DFT results

## oxygen vacancy near the a-SiO2/a-InGaZnO4 interface (model 2), 4.4 Å from interface 2 in a-InGaZnO4, coordinated by 1 Ga, 1 In and 1 Zn
TASK results
remark: one site in one model; shallow levels aren't counted; the defect moves or rebonds away from this site; a lower structure may be missing
stable charge state at the VBM of amorphous InGaZnO4: 2 e
stable defect charge for the Fermi level at the bottom of the conduction band of amorphous InGaZnO4: 0.00 e

## Al3Sc (Pm-3m), interstitial Al
r²SCAN results
remark: this method missed its lab check on diffusion in compounds; no saddle was resolved above the path's highest minimum; the saddle point is unconfirmed
migration barrier: 0.08 eV
activation energy for diffusion (formation + migration), stoichiometric crystal at 300 °C: 3.17 eV

## InGaZnO4 (P2/m, no. 10), defect pair of Ga on the Zn site and substitutional Li on the Zn site, Ga and Zn ordered in rows, charge 0, atom: Li with 5 O at 1.93 to 2.46 Å, part of the defect
HSE06 ΔSCF on r2SCAN geometries results
remark: such values missed their lab check, which had only other elements
Li 1s XPS chemical shift vs. Li on the Zn site (q = -1): 0.42 eV

## silicon in place of an titanium atom in amorphous Ti42C17N41, sample mean, one value per site
PBEsol on r2SCAN geometries results
remark: not checked against measurements; a learned potential made the glass; some hops differ from the host atom's; sites were chosen for an easy hop of the host's atom
binding energy with an adjacent titanium vacancy, positive when binding is favorable: 0.15 eV